Simulation summary

crystal; space group; method; result
Rb2MgAlGe2; Pccm; r2SCAN meta-GGA; E_f -0.23 eV per atom
TiNi5Pb2; I4/mmm; r2SCAN meta-GGA; E_f -0.13 eV per atom
LaZn3As3 (0001); P-3m1; r2SCAN meta-GGA; vacuum work function 4.90 eV
Zr4Ru3Ag2; I4/mmm; r2SCAN meta-GGA; magnetization M 0.00 μB per atom